Calculated properties

Crystal; Space group; System; Method; Remark; Result; expt.
ilmenite cobalt titanate; -; -; r²SCAN; -; "a 5.057 Å; lattice parameter c 13.84 Å; mass density 5.034 g/cm³; average distance from each atom to its closest neighbor 1.910 Å; average distance d_avg from Ti to the 6 nearest atoms 1.985 Å"; a = 5.044, c = 13.961 Å (ilmenite), density 4.986 g/cm³ (ilmenite type, 298 K, X-ray diffraction)
AlGa5N3As3; P31m; tin substituting for arsenic (Sn_{As}) (next to 1 Al and 3 Ga), 1 in 9; r²SCAN; doubtful: the k-mesh, or the interpolation on it, may be too coarse; "a 6.161 Å; lattice parameter c 6.091 Å; average bond length at the dopant site (4 nearest neighbors) 2.522 Å"; -